Q: What does r²SCAN give for Au4 Mg6 Sr1 (space group P-6m2, hexagonal)?
A: The width of hyperbolic range is 0.00 eV and the mean interband ε2 from 800 to 2500 nm is 51.

Task: estimate the r²SCAN result for Al4 Au4 Pd5 (space group I4/m, tetragonal).
Answer: width of hyperbolic range 0.00 eV and mean interband ε2 from 800 to 2500 nm 44

Q: What does r2SCAN+U give for double perovskite Sr2NiReO6?
A: The width of hyperbolic range is 0.12 eV and the mean interband ε2 from 800 to 2500 nm is 0.24.

Task: estimate the r²SCAN result for Nb1 Rh3 Zr4 (space group P4/mmm, tetragonal).
Answer: width of hyperbolic range 0.00 eV and mean interband ε2 from 800 to 2500 nm 50

Task: estimate the r²SCAN result for Ge2 Rh8 Sn1 (space group Immm, orthorhombic).
Answer: width of hyperbolic range 0.00 eV and mean interband ε2 from 800 to 2500 nm 60

Task: estimate the r²SCAN result for Cr1 Ru3 Sc2 (space group P63/mmc, hexagonal).
Answer: width of hyperbolic range 0.00 eV and mean interband ε2 from 800 to 2500 nm 61

Q: What does r²SCAN give for Al1 In2 Zr6 (space group P-62m, hexagonal)?
A: The width of hyperbolic range is 0.00 eV and the mean interband ε2 from 800 to 2500 nm is 28.

Q: What does r²SCAN give for Al4 Au4 Ba1 (space group P42/nmc, tetragonal)?
A: The width of hyperbolic range is 0.00 eV and the mean interband ε2 from 800 to 2500 nm is 43.